First-principles data

| Formula | Space group | experimental value | Functional | Gap slope with pressure [meV/GPa] | Calculated gap slope with log volume [eV] | Calculated least direct gap slope with log volume [eV] | Hydrostatic bulk modulus [GPa] |
|---|---|---|---|---|---|---|---|
| zinc monosulfide | P3m1 | ZnS (cubic ZnS type, F-43m): bulk modulus = 76 GPa (mean cation polyhedral modulus, equals crystal's by symmetry); ZnS (phase not stated): pressure slope of the gap = 63.5 meV/GPa (linear coefficient) | r²SCAN | 58.8 | -4.61 | -4.61 | 78.5 |